Computed values

DFT-r2SCAN predicts that Re interstitial in a-Ta4N (relaxed from the largest voids, mean over sites) (remark: a learned potential made the glass) has a Bader charge of Re (at the easiest hop's saddle) of -1.30 e, a Bader volume of Re (at the easiest hop's saddle) of 21.8 Å³, a magnetic moment of Re (at the easiest hop's saddle) of 0 μB and a distance from Re to its nearest atom (at the easiest hop's saddle) of 2.39 Å.